First-principles data

The (001) surface of Rb2Te5 in C2/m (5.1 Å film) was studied in HSE12, where its calculated energy gap equals 1.55 eV.
Within SCAN+rVV10, BaCuPS₄ in No. 82 (remark: doubtful: it includes the strain energy of another functional's geometry) is found to have a formation energy of -1.00 eV/atom.
the CrSi2-type NbGe₂(0001) surface (9.0 Å thin film) was studied in r2SCAN, where its avg. NN distance r_NN equals 2.611 Å, its distance between the top and bottom atomic planes of the slab equals 7.060 Å and its shortest nearest-neighbor distance equals 2.575 Å.
the ScAl₂Si(100) surface in No. 119 (3.9 Å thin film) was studied in HSE06, where its calculated energy gap equals 0.00 eV.
Within r2SCAN, MgLa₁₄Bi in No. 123 is found to have a density of electronic states g(E) within roughly 0.4 eV on either side of the Fermi level of 1.349 states/eV per atom.
Within HISS, the Ba₃LaS₄(010) surface in No. 13 (8.7 Å thin film) (remark: doubtful: it includes the strain energy of another functional's geometry) is found to have a γ_surf of 0.69 J m-2.
Within WC, Ni5Ru3Si12 in C222 is found to have a density of electronic states g(E) within roughly 0.4 eV on either side of the Fermi level of 0.481 states/eV per atom.
Within PBEsol+D3, a neutral vacant O site (3-fold site) in K₃AlO₃ in No. 12 (28-atom cell, μ_i = μ_i(pure element)) (remark: doubtful: it includes the strain energy of another functional's geometry) is found to have a ΔE_f of 6.22 eV.